First-principles data

We ran HSE06+D3(BJ) on a Se vacancy near the interface of amorphous HfO2 on monolayer WSe2 (z = 1.6 Å into the ML WSe₂ from interface 2, site with 3 W nearest neighbours) (remark: one site in one model; shallow levels aren't counted) and found that its charge state of lowest formation energy for EF at the WSe₂ monolayer VBM is 0.00 e and its lowest-energy charge state when the Fermi level is at the conduction band edge of the WSe₂ monolayer is -2 e.